compound & symmetry & system & functional & remark & result \\
\hline
the gas-phase dissociative ionization e⁻ + SiPhF3 → SiF3⁺ + Ph + 2 e⁻ & - & - & B2GP-PLYP-D3(BJ)//ωB97X-D3(BJ) & not checked against measurements & thermochemical threshold energy at 0 K 13.81 eV \\
reaction CrO$_{2}$H$_{2}$(g) → Cr(O)H$_{2}$(g) + O(g) & - & - & B2GP-PLYP-D3(BJ)//ωB97X-D3(BJ) & not checked against measurements; the double hybrid and the other functionals disagree; spin-contaminated & bond dissociation energy at 0 K 6.17 eV \\
reaction Ni(acac)* + H* → Ni* + Hacac* on Ni/Si-terminated NiSi(111) & - & Hacac: acetylacetone (enol), acac: acetylacetonate & optB88-vdW//rev-vdW-DF2 & this method puts whole depositions too far uphill & reaction energy (each species adsorbed separately) 0.82 eV \\
bond-switching model of amorphous SiO$_{2}$ at normal density & - & one N2 molecule, bottleneck geometry for a single cell: centre to nearest atom of the empty glass 2.38 Å, ring composition 7 Si and 7 O, shortest guest–glass separation N···O 2.55 Å & r2SCAN on r2SCAN+rVV10 geometries & the same calculation in r2SCAN+rVV10 missed its lab check on average over such films; the glass is a bond-switching model & barrier to permeation (highest point of the easiest path through the glass, relative to the free gas) 0.81 eV; barrier to diffusion (highest point of the easiest path through the glass, relative to the lowest site) 0.85 eV \\
α-alumina & - & aluminum-site zirconium, charge -1, spin 1, about C3 symmetry, nucleus: Zr with 6 O at 2.12 to 2.23 Å, part of the defect and with the most spin & hybrid DFT (HSE06) & hardly checked against measurements for such a metal; much of the isotropic part may be the PAW potential's error; the isotropic part is numerically unsure by about 3 MHz; the orbital term is left out, and may be large; the isotropic part lacks core polarization & principal ⁹¹Zr hyperfine value (smallest in size) 115 MHz; principal ⁹¹Zr hyperfine value (middle in size) 115 MHz; principal ⁹¹Zr hyperfine value (largest in size) 142 MHz \\
substitutional silver on an copper site in a-Cu$_{50}$Zr$_{50}$ & - & site average & RPBE on r2SCAN geometries & not checked against measurements; a learned potential made the glass; only 1 site gave a value; sites were chosen for an easy hop of the host's atom & barrier to hop into a neighbouring Cu vacancy 1.39 eV \\
phosphosilicate glass (PSG) with P:Si = 1:8 (Si$_{32}$P$_{4}$O$_{74}$ model) & - & reaction P-O + H2 → P-H + H-O of one molecule with one P-O bond, at one 1.58 Å bond picked for a low transition state, with the attacked P bonded to 4 O, and the leaving O to 1 P and 1 Si at an angle of 143° to the bond, at the transition state & r2SCAN+rVV10 & the glass is a bond-switching model; the highest of 2 saddles; the H passes by way of another atom; a higher saddle may lie on the way & Bader charge of the attacked P 3.68 e; Bader charge of the leaving O -1.60 e; Bader charge of the molecule's attacking H -0.47 e; Bader charge of the transferred H 0.49 e \\
gaseous tetrakis(diethylamido)zirconium (Zr(NEt2)4) & - & Zr atom (bonded to 4 N), isolated molecule & r2SCAN ΔSCF on r2SCAN+rVV10 geometries & its lab check passed, but lacked some of these elements; less sure for a transition metal in a compound & core-level Zr 3d5/2 binding-energy shift (relative to Zr bonded to 4 Cl in gaseous ZrCl4) -4.26 eV; initial-state part of the Zr 3d5/2 shift (relative to Zr bonded to 4 Cl in gaseous ZrCl4) -3.68 eV; final-state (screening) part of the Zr 3d5/2 shift (relative to Zr bonded to 4 Cl in gaseous ZrCl4) -0.58 eV \\
amorphous InGaZnO$_{4}$ cooled from the melt at 270 K/ps & - & O atom (bonded to 2 Ga and 1 Zn; 3.99 Å from the defect) at interstitial H (charge +1; as a hydroxyl; nearest metals Ga at 2.3 Å, Ga at 2.5 Å, In at 3.2 Å, Ga at 3.4 Å and In at 3.5 Å) & HSE06 on r2SCAN geometries & such values missed their lab check; a learned potential made the glass; includes a lasting rearrangement of the glass & quadrupole coupling C_Q of ¹⁷O 6.24 MHz \\
Ir & Fm-3m & free-standing 0.68 nm thick (110) film, 5 atomic layers, with 9.5 H atoms/nm² adsorbed in an ordered layer on the top face, 300 K, current along [1-10] & DFT (r2SCAN) & not checked against measurements; magnetic here, unlike the bulk, perhaps spuriously; functionals differ widely on its moments & ballistic conductance per width 14.1 G₀/nm; ballistic conductance per cross-sectional area 1.60 ×10¹⁵ S/m²; ratio to the bulk's ballistic conductance per area 0.799; ratio to the bulk's conductivity (at the same constant relaxation time) 0.518; share of the ballistic conductance in the majority spin channel 49 %; ratio to the clean film's ballistic conductance (along the same crystal direction) 1.09 \\
the aqueous cleavage of the Si-N bond of Si(OSiH3)2(NH2)-NHSiH3 (a cluster model of silicon oxynitride) by water (helped by H3PO4) & - & 3 further explicit waters, etchant at 1 mol/L, associative path & LC-ωPBE-D3(BJ)/SMD//B3LYP-D4 & this method missed its lab check & Gibbs energy of the product complex relative to the separated reactants (25 °C) -34.1 kJ/mol \\
rocksalt MgO with 1 Mg replaced by Be in a supercell of 16 formula units & - & (111)-oriented film under +1% biaxial strain, space group Cm & r2SCAN+rVV10 & not checked against measurements & calculated band gap 5.37 eV \\
breaking of the Si–O bond in the SiO$_{2}$ model compound Si(OH)$_{2}$F-OSi(OH)$_{3}$ by the HO$_{2}$⁻ ion (its O–O bond remaining unbroken) under aqueous conditions & - & explicit solvation by 3 further H2O, 1 mol dm⁻³ etchant, by an associative mechanism & LC-ωPBE-D3(BJ)/SMD//B3LYP-D4 & this method missed its lab check & Gibbs energy of the reactant complex relative to the separated reactants (25 °C) -27.7 kJ/mol; Gibbs energy of the first transition state relative to the separated reactants (Si-O forms, 25 °C) 4.0 kJ/mol; Gibbs energy of the intermediate relative to the separated reactants (adduct, 25 °C) -25.7 kJ/mol; Gibbs energy of the second transition state relative to the separated reactants (Si-O breaks, 25 °C) 28.1 kJ/mol; Gibbs energy of the product complex relative to the separated reactants (25 °C) -17.1 kJ/mol \\
gaseous Pd(allyl)⁻ & - & singlet, rearranged, anion of: (allyl)palladium & r2SCAN-D4//ωB97X-D3(BJ) & - & electronic energy of the triplet relative to the singlet 0.41 eV \\
amorphous 2:1:3 indium-gallium-zinc oxide & - & O atom (bonded to 3 In and 1 Zn; 2.81 Å from the defect) at an O vacancy (charge 0; the missing O was bonded to 2 In and 1 Zn; nearest metals Zn at 1.7 Å, In at 1.9 Å, In at 2.1 Å, In at 3.3 Å and Zn at 3.5 Å) & DFT (r2SCAN) & not checked against measurements; a learned potential made the glass; it may ionize in a larger cell; with the core hole its sign may differ & initial-state O 1s binding-energy shift (relative to its element's mean in the defect-free film) 0.17 eV; initial-state O 1s binding-energy shift (relative to the same atom without the defect) 0.17 eV \\
zincblende GeSi & - & silicon-site aluminum, ordered structure, -1 charge state, defect concentration 1×10²⁰ cm⁻³, electron-phonon scattering neglected & HSE06 (partly with r2SCAN force constants) + T-matrix and Boltzmann transport & the same calculation in r2SCAN missed its lab check on dopants that give free carriers; the change in the bonds probably reaches beyond the atoms calculated; the real, disordered material conducts heat much less well & lattice thermal conductivity at 200 K 145 W/(m K); lattice thermal conductivity at 400 K 76.9 W/(m K); lattice thermal conductivity at 600 K 53.0 W/(m K) \\
vitreous Y$_{2}$O$_{3}$ & - & reaction Y-O + HF → Y-F + H-O of one molecule with one Y-O bond, at one 2.18 Å bond picked for a low product, with the attacked Y bonded to 6 O, and the leaving O to 3 Y at angles of 98° and 110° to the bond, in the product & r2SCAN+rVV10 & a learned potential made the glass; other bonds change too; the molecule falls apart with no barrier; the attacked bond doesn't fully break & Bader charge of the attacked Y 2.21 e; Bader charge of the leaving O -1.44 e; Bader charge of the molecule's F -0.85 e; Bader charge of the transferred H 0.64 e \\
gas-phase reaction B(OtBu)3 + NH3 → B(NH2)(OtBu)2 + tBuOH & - & - & transition-state theory on PBE0-D3(BJ) & not checked against measurements; the barrier from the reactants' complex may be much higher & log10 of the rate per molecule in s⁻¹ under 100 Pa of the co-reactant (200 °C) -9.7; log10 of the rate per molecule in s⁻¹ under 100 Pa of the co-reactant (300 °C) -7.6; log10 of the rate per molecule in s⁻¹ under 100 Pa of the co-reactant (400 °C) -6.1 \\
single Al atom on freestanding pristine graphene & - & - & RPBE on r2SCAN+rVV10 geometries & not checked against measurements & barrier to pass through the sheet from where it lands 8.01 eV \\
the reaction BH2* → BH* + H* on Mo(111) & - & - & rev-vdW-DF2 & not checked against measurements & reaction energy (each species adsorbed separately) 0.14 eV \\
m-ZrO$_{2}$ (001) slab in vacuum (P21/c, 6 cation layers) & - & O adatoms bound as peroxide, 2 per 27 Å² on each surface & r2SCAN+rVV10 & not checked against measurements; rough & energy of a triplet state above the singlet 3.1 eV \\
m-phase HfO$_{2}$ (P21/c) with a silicon content of 12.5% of all cations & - & zero stress, one Hf$_{28}$Si$_{4}$O$_{64}$ special quasirandom structure (SQS) & DFT-LDA & not checked against measurements; the monoclinic phase is strongly distorted & shortest edge of the pseudocubic cell 5.016 Å; middle edge of the pseudocubic cell 5.027 Å; longest edge of the pseudocubic cell 5.250 Å \\
TiAl (titanium aluminide) & #123 & (001) facet, L10 structure, 16.2 Å slab, relaxed in the 1×1 cell, cut between atomic planes 2.03 Å apart, with Ti outermost on one side and Al on the other, on the side cut with Ti outermost, for the outermost Ti atom & DFT (r2SCAN) & r2SCAN probably overstates the clean faces' magnetism & outward displacement from the bulk site -0.07 Å; lateral displacement from the bulk site 0.00 Å; Bader charge 0.43 e; shortest Ti-Al distance 2.795 Å; atomic magnetic moment 0.86 μB \\
the gas-phase dissociation GaH3(thf) → GaH3 + THF & - & thf: tetrahydrofuran & B2GP-PLYP-D3(BJ)//ωB97X-D3(BJ) & not checked against measurements & bond dissociation energy at 0 K 0.76 eV \\